First-principles data

YbCu4Al8 (space group I4/mmm) by r²SCAN => plasma frequency 4.39 eV, rms Fermi velocity 6.89 ×10⁵ m/s, resistivity times mean free path 18.4 ×10⁻¹⁶ Ω m², lowest plasma frequency 4.20 eV, highest plasma frequency 4.75 eV, resistivity times mean free path along best axis 16.2 ×10⁻¹⁶ Ω m²
Na3PuO4(OH)2 (space group Fdd2) by r2SCAN shifted to the HSE06 gap => refractive index at 589 nm (along a) 1.80, refractive index at 589 nm (along b) 1.87, refractive index at 589 nm (along c) 1.94
MoHS (space group P2_1/m) by r2SCAN+rVV10 => electrons per atom (filled shells, Mo 4d) 5.2, band centre from the Fermi level (filled shells, Mo 4d) -3.58 eV, electrons per atom (filled shells, H 1s) 1.1, band centre from the Fermi level (filled shells, H 1s) -5.79 eV, electrons per atom (filled shells, S 3p) 4.2, band centre from the Fermi level (filled shells, S 3p) -4.18 eV
LaPdF6 (space group Fm-3m) by r²SCAN => field gradient Vzz (La) 9.96 ×10²¹ V/m², field gradient's asymmetry (La) 0.00, quadrupole coupling size (La) 49.6 MHz, highest NQR line (La) 10.6 MHz, field gradient Vzz (F) 19.3 ×10²¹ V/m², field gradient's asymmetry (F) 0.00